Computed values

Compound, Case, Functional, Remark, Formation energy (against CH4(g) and H2(g)) [eV], Change in adsorption energy from the clean surface (positive if weaker) [eV]
C2 adsorbed on Ru(0001) with an F precoverage of 11.8 nm⁻², lateral cell area: 1.02 nm², optB88-vdW//rev-vdW-DF2, "the same calculation in rev-vdW-DF2 missed its lab check on clean surfaces; the layer rearranges into a higher form than its reference, and a lower one may exist", 5.26, 2.22